Simulation summary

When Sr2PdGa3 [No. 187] is calculated with DFT (LDA), the formation energy from the elements is -0.59 eV/atom.
We ran DFT-HSE06 on AlGaV2O8 [No. 12] and found that its formation energy from the elements is -2.45 eV/atom.
We ran DFT-r2SCAN on Ba3CdSn2O8 [No. 6] and found that its formation energy from the elements is -2.22 eV/atom.
When K4Ba4AsP3 [No. 215] is calculated with PBEsol+D3(BJ) (remark: doubtful: it includes the strain energy of another functional's geometry), the formation energy from the elements is -0.71 eV/atom.
When Li9NTe3 [No. 221] is calculated with DFT-r2SCAN, the formation energy from the elements is -0.97 eV/atom.
We ran PET-OMat-S (machine-learned potential) on CaSnS2 [No. 129] (initial space group P21/m) and found that its formation energy from the elements is -1.28 eV/atom.
When SrIrZnGa [No. 160] is calculated with DFT (LDA) (remark: doubtful: it includes the strain energy of another functional's geometry), the formation energy from the elements is -0.37 eV/atom.
When Pb3ZnS4 [No. 38] is calculated with DFT-PBEsol, the formation energy from the elements is -0.47 eV/atom.
We ran DFT-r2SCAN on Cd3HgSSe3 [Amm2] and found that its formation energy from the elements is -0.63 eV/atom.
We ran MACE-MPA-0 (machine-learned potential) on ZnAg6Al [P-6m2] and found that its formation energy from the elements is -0.05 eV/atom.
We ran DFT-PBEsol on Mg6Se2TeS3 [No. 1] and found that its formation energy from the elements is -1.23 eV/atom.
We ran SevenNet-0 (machine-learned potential) on SrAgBi [P63mc] and found that its formation energy from the elements is -0.61 eV/atom.
We ran PET-MAD-S 1.6 (machine-learned potential) on CuAuIn2S4 [No. 82] and found that its formation energy from the elements is -0.53 eV/atom.
When Pt2InF8 [No. 12] is calculated with DFT-HSE06 (remark: doubtful: it includes the strain energy of another functional's geometry), the formation energy from the elements is -1.67 eV/atom.
We ran BEEF-vdW on CaMgAgAuZn [No. 20] and found that its formation energy from the elements is -0.39 eV/atom.
We ran DFT-PBEsol on Al2Ge2O7 [No. 12] and found that its formation energy from the elements is -2.29 eV/atom.